DFT results

According to transition-state theory on r²SCAN+rVV10, tris(tert-butoxy)(hydroxy)silane adsorbed on amorphous Si3N4 with surface densities of 4.3 NH2 and 4.3 NH per nm² (1.16 nm² cell) (remark: not checked against measurements; crowded by its periodic images; one patch of a glass that a learned potential made; the slab has a lower form) has an Arrhenius activation energy of molecular desorption at 250 °C of 1.35 eV, a lg(A/s⁻¹) for desorption of the undissociated molecule, T = 250 °C of 19.6, a log10[k_des,mol (s⁻¹)] at 150 °C of 3.5, a log10[k_des,mol (s⁻¹)] at 250 °C of 6.6, a log10[k_des,mol (s⁻¹)] at 350 °C of 8.7 and a log10[k_des,mol (s⁻¹)] at 450 °C of 10.2.